Compound  Symmetry  Case  Theory  Remark  Result
the transition state of the gas-phase reaction Si(CH3)3(OCH3) + Si(NH2)4 → Si(CH3)3(NH2) + Si(NH2)3(OCH3)  -  singlet path; second reactant: a molecular model of an amino group; surface modeled: silicon nitride  ωB97X-D3(BJ)  -  modulus of the imaginary frequency ω‡ 85 1/cm; net Hirshfeld charge on the first reactant moiety -0.07 e
the gas-phase ion-pair formation e⁻ + MoCpCl(CO)3 → MoCpCl(CO)2⁻ + CO⁺ + e⁻  -  -  ωB97M-V//ωB97X-D3(BJ)  not checked against measurements  thermodynamic energy threshold E<sub>thr</sub> at 0 K 13.25 eV
CoSi  P2<sub>1</sub>3, no. 198  interstitial cobalt, most favourable hollow-site position identified, excluding dumbbell configurations  r²SCAN + dilute-defect thermodynamics  not checked against measurements  apparent defect formation energy at 300 °C, stoichiometric composition 4.47 eV; apparent activation energy of defect formation at 300 °C for a 0.2 at.% Co excess 3.92 eV; apparent activation energy of defect formation at 300 °C for a 0.2 at.% Si excess 5.57 eV
Si–N bond cleavage in Si(NH<sub>2</sub>)<sub>3</sub>-NHBH<sub>2</sub> (a cluster model of SiBN) by HF<sub>2</sub>⁻ in aqueous solution  -  3 extra explicit H2O, [etchant] = 1 M, associative pathway  ωB97M-V/SMD//B3LYP-D4  this method missed its lab check  Gibbs free energy of the reactant complex relative to the separated reactants at 25 °C 23.5 kJ mol⁻¹; Gibbs free energy of the first transition state (Si-F bond formation) relative to the separated reactants at 25 °C 28.2 kJ mol⁻¹; ΔG(INT1, adduct) at 25 °C relative to separated reactants -20.1 kJ mol⁻¹; ΔG of TS2 vs. separated reactants (H transfer, 25 °C) 68.7 kJ mol⁻¹; Gibbs free energy of the second intermediate (adduct) relative to the separated reactants at 25 °C 47.0 kJ mol⁻¹; free energy of the third transition state (Si-N bond breaking with hydrogen transfer) with respect to the isolated reactants at 25 °C 60.2 kJ mol⁻¹
the gas-phase protolysis WOCl4 + N2H4 → WO(NH2NH)Cl3 + HCl  -  -  r²SCAN-D4//ωB97X-D3(BJ)  the same calculation in ωB97M-V missed its lab check on activation energies  singlet TS enthalpy relative to isolated reactants (T = 298 K) -20.8 kJ mol⁻¹
the reactant complex of the gas-phase abstraction GeCl2 + H → GeCl + HCl  -  doublet  ωB97M-V//ωB97X-D3(BJ)  not checked against measurements  enthalpy at 298 K with respect to the infinitely separated reactants -138.7 kJ mol⁻¹
aqueous [LaF5(OH)]³⁻  -  octahedral, singlet  ωB97M-V/SMD//B3LYP-D4 with no outer waters  -  energy of the highest occupied molecular orbital -9.714 eV; E<sub>LUMO</sub> (possibly a diffuse state) 0.777 eV; solvation free energy (continuum model) -1758.7 kJ mol⁻¹; electric dipole moment with respect to the center of mass 2.60 D
reaction Ta((CH3)3CN)(N(CH3)2)(NH)* → Ta((CH3)3CN)(NH)* + N(CH3)2* on N-terminated ε-TaN(10-11)  -  -  rev-vdW-DF2  the saddle has no imaginary mode on a rigid slab; the barrier may be too low, as DFT didn't follow the whole path  d<sub>TS</sub>(Ta-N), breaking bond 3.93 angstrom; q<sub>Bader</sub>(ads) at the TS -0.85 e; ZPE correction to the forward barrier 0.00 eV
Si(111), with one OH on each top Si atom  -  reaction O-H* + SiMe3(NMe2) → O-SiMe3* + HNMe2 (first ligand exchange), 1.15 nm² cell  ωB97M-V//r²SCAN+rVV10  not checked against measurements  adsorption energy before reaction (negative if bound) -0.71 eV; ΔE<sub>rxn</sub> from the separated reactants to the separated products -0.89 eV; reaction energy excluding product desorption (separated reactants to adsorbed products) -1.30 eV; ΔE<sub>des</sub> of the gaseous product 0.42 eV
C dangling bond with three Si neighbors and an added H atom near the 4H-SiC(11-20)/SiO<sub>2</sub> interface  -  0.9 Å from interface 1, 4H-SiC side  r2SCAN  one site in one model; this method missed its lab check  C–H bond length in charge state 0 1.097 angstrom; harmonic wavenumber of the C-H stretching vibration for charge state 0 3036 1/cm; fundamental C-H stretch frequency (anharmonic), charge state 0 2919 1/cm; harmonic C–deuterium stretch wavenumber, q = 0 2229 1/cm; anharmonic C-D stretch wavenumber at charge state 0 2165 1/cm
substitutional F on the O site in amorphous In-Zn-O (In:Zn = 1:3)  -  Fermi level at the conduction-band minimum, relative to ½F<sub>2</sub> and ½O<sub>2</sub>  HSE06  a learned potential made the glass; not checked against measurements; the sites that gave a value needn't be typical; some sites trap no further electrons; some of its traps are shallow in r2SCAN, and may ionise in a larger cell  root-mean-square deviation of the formation energy from its site average, charge -1 0.81 eV
hydroxylated (-111) surface of monoclinic ZrO<sub>2</sub> with 4.5 bridging OH groups per nm²  -  P atom (in C4H10O3P; bonded to 3 O and C) of reacted BuPO3H2 (split into C4H10O3P (on Zr) and H (on O)), 0.75 nm⁻² coverage  r²SCAN on r²SCAN+rVV10 geometries  other products may be lower  initial-state Bader charge of P (no core hole) 3.48 e; Bader charge of P with the core hole (hole charge included) 2.78 e; core-hole-induced increase in the adsorbate's Bader electron count (overestimates CT) 0.18
Ir on Pd's site in free-standing monolayer PdSe2 (pentagonal)  -  -  HSE06  a hybrid suits the metal reservoir poorly; a lower bound, as the guest's own compounds aren't counted; not checked against measurements  neutral defect formation energy (Se-rich, Ir from fcc Ir) 0.16 eV; neutral defect formation energy (Pd-rich, Ir from fcc Ir) 1.46 eV
aqueous reaction of HF with Si(NH<sub>2</sub>)<sub>2</sub>(OH)–NH<sub>2</sub> (a molecular model of silicon nitride) to cleave the Si–N linkage  -  3 extra explicit H2O, [etchant] = 1 M, associative pathway  DLPNO-CCSD(T)/CBS//B3LYP-D4 plus ωB97M-V/SMD solvation  this method missed its lab check; ωB97M-V's Si-N barriers are far below those from measured etch rates  activation free energy at 25 °C (largest rise from the reactants or any earlier minimum) 19.9 kJ mol⁻¹; log10 k (Eyring, per bond, k in s⁻¹, 25 °C, 1 M etchant) 9.3
transition state of the gas-phase ligand exchange Nb((CH3)3CN)(N(CH3)2)3 + SiH2Cl2 → Nb((CH3)3CN)(N(CH3)2)2Cl + SiH2ClN(CH3)2  -  on the singlet potential energy surface  ωB97X-D3(BJ)  -  modulus of the imaginary frequency ω‡ 112 1/cm; net Hirshfeld charge on the first reactant moiety 0.02 e
Cu_4/1T-PtSe<sub>2</sub> (monolayer)  -  lowest-energy geometry found, no chemical reaction with the support  HSE06+D3(BJ)//r²SCAN+rVV10  the same calculation in r2SCAN+rVV10 missed its lab check  energy gain per atom on clustering of isolated adatoms (positive if clustering is favourable) 0.43 eV; E<sub>b</sub> = (E<sub>slab</sub> + n E<sub>atom</sub> − E<sub>cluster</sub>/slab)/n 2.18 eV; energy to split into supported clusters of 2 and 2 atoms 1.12 eV